First-principles data

CdZnS2 [Pmn21], on the lattice of HgZnS2 / DD-RSH-CAM / theoretical E_gap: 3.08 eV
LuNiF6 [R-3] / HSE06 / net magnetic moment μ: 0.12 μB/atom
AuBiOSe [P4/nmm] / r²SCAN+D3(BJ) / theoretical smallest direct gap: 0.712 eV
TiGaAl [P-6m2] / MS1 / electronic DOS in a window of about ±0.2 eV centered on the Fermi energy: 0.957 states/eV per atom / average Fermi velocity: 2.577 10⁵ m/s
ZrTiPd2Cu2In2 [P-4m2] / PBEsol (remark: without LO-TO splitting) / highest optical phonon frequency at Γ: 221 cm⁻¹
In2BaCl2Br2 [C2/m], constrained to the In2PbCl2Br2 lattice / rVV10 / frequency of the lowest Γ-point optical mode (negative values denote imaginary frequencies): 28.88 cm⁻¹
K2LaTlI6 [R3], on the lattice of K2YTlI6 / MVS / theoretical smallest direct gap: 3.137 eV
NaSrP [R-3m] / r²SCAN (remark: doubtful) / directionally averaged hole effective mass (harmonic mean): 0.698 mₑ
ScGaN2 [P2/m] / r²SCAN / volume per atom: 10.4 Å3/atom
CoNi3Ga4Ge4 [I-42m] / PBEsol / volume per atom: 14.2 Å3/atom
GaBAs2 [R3m], +1% biaxial strain in the (10-10) plane / SOGGA11-X / theoretical E_gap: 2.63 eV
MgZrIrCo [F-43m] / MS2 (remark: doubtful: it includes the strain energy of another functional's geometry) / ΔHf: -0.48 eV atom⁻¹
Ag3PO4 (silver(I) phosphate) [P-3m1], -0.5% uniaxial deformation along [11-20] / DD-PBE0 / theoretical E_gap: 2.40 eV
wurtzite ZnS [P63mc], +6.75% shear strain between [1-100] and [0001] / vdW-DF3-opt2 / frequency of the lowest Γ-point optical mode (negative values denote imaginary frequencies): 66.56 cm⁻¹
Te2As2S [R-3m] / PET-MAD-S 1.6+D3(BJ) (machine-learned potential) / volume per atom: 25.8 Å3/atom
VAu3 [P4/mmm] / r²SCAN+rVV10 (remark: not the ground state; doubtful) / volume per atom: 16.3 Å3/atom